{"compound": "CoSi₂(111) surface reaction SiI₃N(C(CH₃)(NCH(CH₃)₂))(CH(CH₃)₂) → iPr-amd + SiI₃ (Si termination, all species adsorbed)", "system": "iPr-amd: N,N'-diisopropylacetamidinate", "method": "harmonic transition-state theory on r²SCAN+rVV10//rev-vdW-DF2", "remark": "the same calculation in rev-vdW-DF2 missed its lab check on barriers", "log10 of the reverse rate constant in s⁻¹ at 300 °C, per site at unit coverages": -26.6, "log₁₀ of the surface reaction probability per collision from the gas phase at 300 °C": -22.4}